Crystal  Space group  Functional  V/N [Å^3/atom]
Ca4O3  No. 215  DFT (LDA)  20.0